Simulation summary

Crystal & Method & Activation barrier relative to the adsorbed reactant [eV] \\
\hline
reaction MoO(OH)* → MoO* + OH* on Mo/Si-terminated tetragonal MoSi2(110) & RPBE//rev-vdW-DF2 & 1.73 \\